DFT results

At the r²SCAN on HSE06 geometries level, the S–vacancy complex (S$_{O}$–V$_{Ga}$) in β-gallia (space group C2/m, monoclinic) (charge 0, spin 1/2, on the Ga site with 4 O at a mean 1.84 Å and the O site with 3 Ga at a mean 1.87 Å, about C1 symmetry, nucleus: Ga with 6 O at 1.95 to 2.13 Å, 3.43 Å from the atom with the most spin) (remark: a lower, rearranged state exists) shows a ⁶⁹Ga quadrupole coupling constant of -17.6 MHz and a Voronoi atomic spin population ρ of -0.002 electrons.